Within r2SCAN with spin–orbit coupling, C10H14O4Pd (space group P2_1/c) is found to have a spin splitting of the valence band of 0.00 meV, a coefficient α of the SOC-induced valence-band spin splitting of 0.00 eV Å, a spin-orbit-induced spin splitting in the conduction band of 0.00 meV and a conduction band spin splitting parameter α_c of 0.00 eV Å. Ba3Sc2O5I2 (space group I4/mmm) was studied in r2SCAN with spin–orbit coupling, where its spin splitting of the valence band equals 0.00 meV, its coefficient α of the SOC-induced valence-band spin splitting equals 0.00 eV Å, its spin-orbit-induced spin splitting in the conduction band equals 0.00 meV and its conduction band spin splitting parameter α_c equals 0.00 eV Å. Cs4KI5 (space group I4/mmm) was studied in r2SCAN with spin–orbit coupling, where its spin splitting of the valence band equals 0.00 meV, its coefficient α of the SOC-induced valence-band spin splitting equals 0.00 eV Å, its spin-orbit-induced spin splitting in the conduction band equals 0.00 meV and its conduction band spin splitting parameter α_c equals 0.00 eV Å. BaLaAuO3 (space group Cmcm) was studied in r2SCAN with spin–orbit coupling, where its spin splitting of the valence band equals 0.00 meV, its coefficient α of the SOC-induced valence-band spin splitting equals 0.00 eV Å, its spin-orbit-induced spin splitting in the conduction band equals 0.00 meV and its conduction band spin splitting parameter α_c equals 0.00 eV Å. Within r2SCAN with spin–orbit coupling, RbLiCeBr6 (space group P-31c) is found to have a spin splitting of the valence band of 0.00 meV, a coefficient α of the SOC-induced valence-band spin splitting of 0.00 eV Å, a spin-orbit-induced spin splitting in the conduction band of 0.00 meV and a conduction band spin splitting parameter α_c of 0.00 eV Å. Within r2SCAN with spin–orbit coupling, Ba2CdUS6 (space group C2/m) is found to have a spin splitting of the valence band of 0.00 meV, a coefficient α of the SOC-induced valence-band spin splitting of 0.00 eV Å, a spin-orbit-induced spin splitting in the conduction band of 0.00 meV and a conduction band spin splitting parameter α_c of 0.00 eV Å. Within r2SCAN with spin–orbit coupling, K3Sr2TaO6 (space group C2/m) is found to have a spin splitting of the valence band of 0.00 meV, a coefficient α of the SOC-induced valence-band spin splitting of 0.00 eV Å, a spin-orbit-induced spin splitting in the conduction band of 0.00 meV and a conduction band spin splitting parameter α_c of 0.00 eV Å. Within r2SCAN with spin–orbit coupling, C4H10N8O6Sr (space group P-1) is found to have a spin splitting of the valence band of 0.00 meV, a coefficient α of the SOC-induced valence-band spin splitting of 0.00 eV Å, a spin-orbit-induced spin splitting in the conduction band of 0.00 meV and a conduction band spin splitting parameter α_c of 0.00 eV Å.